[r2SCAN+rVV10] monoclinic C14H12CdO8S [P2/c]: number of electrons in occupied 4d states per Cd atom = 10, VBM-referenced center of mass of the occupied Cd 4d partial DOS = -6.09 eV, number of electrons in occupied 1s states per H atom = 0.6, VBM-referenced center of mass of the occupied H 1s partial DOS = -5.47 eV, number of electrons in occupied 2p states per C atom = 2.7, VBM-referenced center of mass of the occupied C 2p partial DOS = -4.12 eV
[r²SCAN] orthorhombic La6YMg5 [Cmmm]: Im ε_inter at ħω = 3 eV = 9.2, Im ε_inter at ħω = 5 eV = 3.6
[r²SCAN] rhombohedral Sc4RhPd2Zn [R-3m] (remark: metallic, and in good metals electrons carry most of the heat): K/G = 2.62, longitudinal sound velocity v_L = 5.12 km s⁻¹, transverse elastic wave velocity v_t = 2.58 km s⁻¹, average sound velocity = 2.89 km s⁻¹, Debye temperature (Θ_D) = 330 K, minimum phonon thermal conductivity = 0.84 W m⁻¹ K⁻¹
[r2SCAN+U shifted to the HSE06 gap] trigonal TlCeCoF6 [P-31c]: long-wavelength index of refraction = 1.53, electronic dielectric constant = 2.33, n at 589 nm = 1.54, birefringence in the long-wavelength limit = 0.026, optical anisotropy Δn (589 nm) = 0.027, V_d = 59